HISS+SOC predicts that a (001) film of Sc3Ga2N5 (about 8 Å thick ({110} on the underlying cubic axes)) has a calculated band gap of 1.38 eV.
DFT (LDA) gives VPtSSe$_{3}$ in #8 an electronic density of states near the Fermi level (within about 0.4 eV) of 0.534 states/eV per atom, a near-E$_{F}$ spin polarization of 47.32 % and a maximum spin magnetic moment on a single atom of 1.013 Bohr magnetons.
N12-SX predicts that SrLaAsS (11-20) in #160 (4.3 Å slab) (remark: doubtful: it includes the strain energy of another functional's geometry) has a γ$_{surf}$ of 0.78 J m⁻².
DFT-r2SCAN gives Al$_{6}$PAs$_{5}$ in #5 a m$_{e}$* of 0.31 m_0.
DFT (LDA) predicts that Zn$_{Cd}^{0}$ (site 1 of 3) in magnesium cadmium zinc sulfide Mg$_{2}$Cd$_{3}$Zn$_{3}$S$_{8}$ in #6 (vs. pure elements, 32 atoms/cell) (remark: doubtful: it includes the strain energy of another functional's geometry) has a formation enthalpy of -0.31 eV.
MS-PBEl predicts that CaNi$_{2}$In$_{2}$ intermetallic in #12 has an electronic density of states near the Fermi level (within about 0.2 eV) of 0.617 states/eV per atom.
DFT-HSE06 predicts that Sc$_{W}$ in monoclinic tungsten diphosphide (25% Sc doping) (remark: doubtful: the average over energy may be far from the value at the Fermi level itself, and can even change the other way) has an electronic density of states near the Fermi level (within about 0.4 eV) of 0.229 states/eV per atom.
r²SCAN+SOC gives LaPt3Sb in I4mm an electronic density of states near the Fermi level (within about 0.4 eV) of 0.486 states/eV per atom.